Calculations on SnPb4SeTe4 (C2/m, no. 12) (under uniaxial strain of +2% in the [001] direction, other dimensions fixed) with HSE yield an average distance from each atom to its closest neighbor of 3.170 angstrom, a shortest bond length from Sn to its first coordination sphere of 3.195 angstrom and a maximum first-shell bond length around tin of 3.196 angstrom. With GGA-PBEsol, we obtain for GdCuOSe (P4/nmm, no. 129) (under uniaxial strain of +2.25% in the [100] direction, other dimensions fixed) an average distance from each atom to its closest neighbor of 2.368 angstrom, a shortest bond length from Se to its first coordination sphere of 2.481 angstrom and a maximum first-shell bond length around selenium of 2.494 angstrom. Calculations on RbLi2F3 (Immm, no. 71) (using the KLi2F3 cell parameters) with GGA-PBEsol yield an average distance from each atom to its closest neighbor of 2.021 angstrom and an average Rb-site bond length (8 nearest neighbors) of 2.747 angstrom. With HSE, we obtain for SiSn (P6_3mc, no. 186) ((0001) plane strained biaxially by +2%, remaining dimensions unchanged) an average distance from each atom to its closest neighbor of 2.622 angstrom, a shortest bond length from Sn to its first coordination sphere of 2.616 angstrom and a maximum first-shell bond length around tin of 2.642 angstrom. With r2SCAN+rVV10, we obtain for HfVPtS6 (P3m1, no. 156) (using the HfNbPtS6 cell parameters) an average distance from each atom to its closest neighbor of 2.442 angstrom and an average V-site bond length (6 nearest neighbors) of 2.423 angstrom. Calculations on Ba3TiSe5 (I4/mcm, no. 140) (using the Ba3SiSe5 cell parameters) with r²SCAN yield an average distance from each atom to its closest neighbor of 2.777 angstrom and an average Ti-site bond length (4 nearest neighbors) of 2.351 angstrom. Calculations on CaMnS2O8 (C2/m, no. 12) (using the CaCoS2O8 cell parameters) with HSE yield an average distance from each atom to its closest neighbor of 1.592 angstrom and an average Mn-site bond length (6 nearest neighbors) of 2.167 angstrom. Calculations on ScTi5 (P-62m, no. 189) (using the ScHf5 cell parameters) with r²SCAN yield an average distance from each atom to its closest neighbor of 3.074 angstrom and an average Ti-site bond length (12 nearest neighbors) of 3.166 angstrom. With HSE, we obtain for germanium disulphide (P3_121, no. 152) ((0001) plane strained biaxially by +1.5%, remaining dimensions unchanged) an average distance from each atom to its closest neighbor of 2.231 angstrom, a shortest bond length from Ge to its first coordination sphere of 2.231 angstrom and a maximum first-shell bond length around germanium of 2.245 angstrom. Calculations on SbTeCl (C2/m, no. 12) (using the SbSeCl cell parameters) with r2SCAN+D3(BJ) yield an average distance from each atom to its closest neighbor of 2.838 angstrom and an average Te-site bond length (3 nearest neighbors) of 2.876 angstrom. Calculations on NbPdGe (P6_3mc, no. 186) (using the HfPdGe cell parameters) with r²SCAN yield an average distance from each atom to its closest neighbor of 2.631 angstrom and an average Nb-site bond length (14 nearest neighbors) of 3.029 angstrom. With r²SCAN, we obtain for InGa4P5 (Imm2, no. 44) (using the InGa4As5 cell parameters) an average distance from each atom to its closest neighbor of 2.466 angstrom and an average P-site bond length (4 nearest neighbors) of 2.493 angstrom. With HSE, we obtain for aluminum orthotantalate (F-43m, no. 216) (using the AlVO4 cell parameters) an average distance from each atom to its closest neighbor of 1.674 angstrom and an average Ta-site bond length (4 nearest neighbors) of 1.778 angstrom. With r²SCAN, we obtain for CdHgZnSe3 (Pmm2, no. 25) (using the CdHgZnS3 cell parameters) an average distance from each atom to its closest neighbor of 2.414 angstrom and an average Se-site bond length (4 nearest neighbors) of 2.483 angstrom. Calculations on MgCd5S6 (R3) (on the lattice of MgCd5Se6) with r²SCAN yield an average distance from each atom to its closest neighbor of 2.621 angstrom and an average S-site bond length (4 nearest neighbors) of 2.643 angstrom. Calculations on rhombohedral tetraaluminium tricarbide (R-3m, no. 166) ((11-20) plane strained biaxially by +1.5%, remaining dimensions unchanged) with r²SCAN yield an average distance from each atom to its closest neighbor of 1.980 angstrom, a shortest bond length from C to its first coordination sphere of 1.937 angstrom and a maximum first-shell bond length around carbon of 2.208 angstrom. With r²SCAN, we obtain for Y2O2Se (P-3m1) (-3% uniaxial strain along [11-20], other dimensions held) an average distance from each atom to its closest neighbor of 2.383 angstrom, a shortest bond length from Y to its first coordination sphere of 2.247 angstrom and a maximum first-shell bond length around yttrium of 2.284 angstrom. Calculations on CdTiO3 (Cmc21) (on the lattice of ZnTiO3) with r²SCAN yield an average distance from each atom to its closest neighbor of 1.963 angstrom and an average Cd-site bond length (4 nearest neighbors) of 2.203 angstrom. With r²SCAN, we obtain for PbGe2 (Imm2, no. 44) (using the SnGe2 cell parameters) an average distance from each atom to its closest neighbor of 2.506 angstrom and an average Pb-site bond length (4 nearest neighbors) of 2.666 angstrom. Calculations on In5GaAs6 (C222) (on the lattice of In5GaSb6) with r²SCAN yield an average distance from each atom to its closest neighbor of 2.770 angstrom and an average As-site bond length (4 nearest neighbors) of 2.809 angstrom. Calculations on TlNbOBr4 (C2) (+3.6% shear strain between [010] and [100]) with r2SCAN+rVV10 yield an average distance from each atom to its closest neighbor of 2.438 angstrom, a shortest bond length from Nb to its first coordination sphere of 1.767 angstrom and a maximum first-shell bond length around niobium of 1.767 angstrom. Calculations on Nb4Ni (C2/m) (on the lattice of Nb4Pd) with r²SCAN yield an average distance from each atom to its closest neighbor of 2.731 angstrom and an average Ni-site bond length (14 nearest neighbors) of 2.997 angstrom. Calculations on ditantalum silicide (P-3m1, no. 164) ((10-10) plane strained biaxially by -3%, remaining dimensions unchanged) with r²SCAN yield an average distance from each atom to its closest neighbor of 2.479 angstrom, a shortest bond length from Ta to its first coordination sphere of 2.479 angstrom and a maximum first-shell bond length around tantalum of 2.840 angstrom. Calculations on B3As2Sb (I-4m2, no. 119) (+2.25% [001]/[110] shear strain) with r²SCAN yield an average distance from each atom to its closest neighbor of 2.111 angstrom, a shortest bond length from B to its first coordination sphere of 2.088 angstrom and a maximum first-shell bond length around boron of 2.235 angstrom.